First-principles data

(101) surface of α-cristobalite SiO2 with a single-silanol density of 4.9 nm⁻², surface O atom (bonded to Si, and to Hf of the adsorbate; 0.1 Å above the adsorbate-free surface's top heavy atom) beside the adsorbed product of the step O-Hf(MeCp)2(OMe)* + H2O → O-Hf(MeCp)(OH)(OMe)* + MeCpH (earlier: Hf(MeCp)2Me(OMe) binds at O-H and loses Me as CH4), adsorbed at a surface density of 0.61 × 10¹⁴ per cm² by r²SCAN on r²SCAN+rVV10 geometries (remark: the product may have lower forms) → Bader charge on O in the ground state -1.46 e, q_Bader(O) with the core hole (hole charge included) -0.83 e
bare m-HfO2(-111) surface, surface O atom (bonded to 2 Hf, and to Al of the adsorbate; level with the adsorbate-free surface's top heavy atom) beside intact adsorbed AlMe2Cl, adsorbed at a surface density of 0.76 × 10¹⁴ per cm² by r²SCAN on r²SCAN+rVV10 geometries → Bader charge on O in the ground state -1.45 e, q_Bader(O) with the core hole (hole charge included) -0.85 e